r2SCAN+rVV10 run on orthorhombic (Pca2_1) Hf0.5Zr0.5O2(001) ferroelectric capacitor with Ti-terminated TiN(111) electrodes at zero bias, 8 cation planes thick, ordered alloy, rock-salt TiN strained to fit the film, abrupt single-domain model, polarization counted from cubic fluorite, with 1/6 O added for each outermost cation at its top interface, polarized toward the top interface, at the interface that the polarization points toward (remark: not checked against measurements; the film reconstructed here) finished: interface distance d from the film's terminal cations to the electrode's first atomic layer = 2.69 Å, electrode rumpling (first atomic layer) = 0.16 Å, Bader charge summed over the near half of the electrode, per interface area = 7.26 e/nm², average Bader charge of the film's outermost O atoms = -1.40 e, maximum O–cation rumpling at the film's termination (positive for O outward) = 1.53 Å
r²SCAN run on low-density amorphous structure of InGaZnO4 at 4.75 grams per cubic centimetre, In atom (with a share of the trapped electrons; neighbours O at 2.13, 2.13 and 2.22 Å; nearest metal Zn at 2.64 Å; 1.95 Å from the defect) at an O vacancy holding one H (charge -1; as H on metal; the missing O was bonded to 1 In, 1 Ga and 1 Zn; nearest metals In at 2.0 Å, Zn at 2.0 Å, Ga at 2.0 Å, Ga at 3.0 Å and Zn at 3.7 Å) (remark: a learned potential made the glass; it may ionize in a larger cell; metals trap two of the electrons, and in HSE06 such forms are almost never as stable as charge +1) finished: defect-induced increase in the s-electron population of the atom's sphere = 0.25
LAK + Landauer transport run on Σ3 [1-10] (771)/(113) asymmetric tilt boundary in fcc aluminum (remark: the same calculation in r2SCAN missed its lab check) finished: specific resistance (resistance × area) = 0.243 fΩ m², mean reflection coefficient for electrons arriving from the (771) grain = 22.9 %, mean reflection coefficient for electrons arriving from the (113) grain = 27.1 %, area-normalised Landauer conductance, G/A = 1.031 ×10¹⁵ S/m²
transition-state theory on optB88-vdW//r2SCAN+rVV10 run on bare Mo(110) slab, reaction [C5H7O2]* + Mo(CO)6 → [C5H7O2]Mo(CO)5* + CO at a full inhibitor layer of acetylacetone (enol) (bound by Hacac → C5H7O2* + ½ H2; 3.3 per nm²), 1.54 nm² supercell, gas pressure 10 Pa (remark: not checked against measurements; an unconfirmed saddle; with estimated vibrations) finished: log₁₀ of the net reaction rate per surface site (s⁻¹) at 150 °C, side reactions ignored = -21.4, log₁₀ of the net reaction rate per surface site (s⁻¹) at 250 °C, side reactions ignored = -18.0, log₁₀ of the net reaction rate per surface site (s⁻¹) at 350 °C, side reactions ignored = -15.6